DFT results

Compound & Space group & Functional & Remark & Enthalpy of formation [eV per atom] & experiment \\
\hline
ordered Rb$_{0.8}$Li$_{0.2}$I & Immm, no. 71 & PBEsol & - & -1.5 & - \\
intermetallic MnCo$_{8}$Pt$_{2}$Pd & Amm2, no. 38 & r2SCAN & - & -0.1 & - \\
PtZr$_{2}$Se$_{3}$Te$_{2}$S & Cm, no. 8 & r2SCAN+D3(BJ) & - & -1.0 & - \\
1T-Sc$_{2}$CCl$_{2}$ & - & HSE06+D3(BJ) & doubtful: it includes the strain energy of another functional's geometry & -1.8 & - \\
Ti3Se4Te2 & C2/m & LDA & doubtful: it includes the strain energy of another functional's geometry & -1.0 & - \\
C$_{16}$H$_{4}$Cl$_{4}$P$_{4}$ & P-1, no. 2 & r2SCAN & doubtful: it includes the strain energy of another functional's geometry & 0.1 & - \\
intermetallic TaTiPt$_{10}$ & C2/m, no. 12 & r2SCAN & - & -0.6 & - \\
copper manganese aluminum oxide (Cu$_{2}$MnAlO$_{4}$) & P-3m1, no. 164 & r2SCAN & - & -1.9 & - \\
MgAg2GeSe4 & I-42m & r2SCAN & - & -0.5 & - \\
lithium indium bismuth chloride (Li$_{2}$InBiCl$_{6}$) & R-3, no. 148 & HSE06 & - & -1.4 & - \\
Cr3Se4 & R-3 & LDA & doubtful: it includes the strain energy of another functional's geometry & -0.5 & - \\
molybdenum manganese telluride (MoMnTe$_{4}$) & P-3m1, no. 164 & rev-vdW-DF2 & - & -0.1 & - \\
copper silver gallium selenide (CuAgGa$_{2}$Se$_{4}$) & Aem2, no. 39 & HSE06 & doubtful: it includes the strain energy of another functional's geometry & -0.6 & - \\
indium aluminum nitride (In$_{4}$Al$_{3}$N$_{7}$) & R3m, no. 160 & PBEsol & - & -0.3 & - \\
intermetallic NaBaHgBi & F-43m, no. 216 & HSE06 & - & -0.7 & - \\
C40 TaSi$_{2}$ & P6$_{4}$22, no. 181 & WC & doubtful: it includes the strain energy of another functional's geometry & -0.5 & formation enthalpy = -27.9 kcal/mol (298 K) \\
intermetallic Ni$_{2}$Pd$_{2}$In$_{5}$Bi & P3m1, no. 156 & SevenNet-l3i5 (machine-learned potential) & - & -0.3 & - \\
intermetallic Co$_{2}$PdPtNi$_{8}$ & C2/m, no. 12 & MACE-MPA-0 (machine-learned potential) & - & 0.0 & - \\
CSe$_{2}$ & P6$_{3}$/mmc, no. 194 & MACE-MPA-0 (machine-learned potential) & doubtful: it includes the strain energy of another functional's geometry & 1.5 & - \\
intermetallic Ta$_{3}$Co$_{7}$RuAl & P3m1, no. 156 & LDA & doubtful: it includes the strain energy of another functional's geometry & -0.3 & - \\
Mg2GeO4 & I-42d & LDA & doubtful: it includes the strain energy of another functional's geometry & -2.6 & - \\
Zr$_{6}$CAs & R-3, no. 148 & LDA & - & -0.4 & - \\
SnVPt2Se8 & P2/m & SevenNet-l3i5 (machine-learned potential) & doubtful: it includes the strain energy of another functional's geometry & -0.4 & - \\
scandium gold sulfide (ScAuS$_{2}$) & R-3m, no. 166 & PBEsol & - & -1.0 & - \\